Simulation summary

Q: What does transition-state theory on HSE06-D3(BJ)//r2SCAN+rVV10 with a CCSD(T) cluster correction give for the reaction O-B(OiPr)2* + H2O → O-B(OH)(OiPr)* + iPrOH (co-reactant's ligand exchange; following O-H* + B(OiPr)3 → O-B(OiPr)2* + iPrOH; the grafted B is bonded to one O of the surface) on α-cristobalite SiO2(101) surface with 4.9 single silanol groups/nm² (1.63 nm² supercell) (remark: r2SCAN+rVV10 missed its lab check on barriers; the products lie above the transition state)?
A: The log10 reaction rate (s⁻¹ per free site, from the gas, 1 Torr, 100 °C) is -2.6, the log10 reaction rate (s⁻¹ per free site, from the gas, 1 Torr, 200 °C) is -2.0, the log10 reaction rate (s⁻¹ per free site, from the gas, 1 Torr, 300 °C) is -1.6, the log10 reaction rate (s⁻¹ per free site, from the gas, 1 Torr, 400 °C) is -1.3, the base-10 log of the elementary-step rate constant, in s⁻¹, from the adsorbed initial state at 100 °C is 1.5 and the base-10 log of the elementary-step rate constant, in s⁻¹, from the adsorbed initial state at 200 °C is 3.6.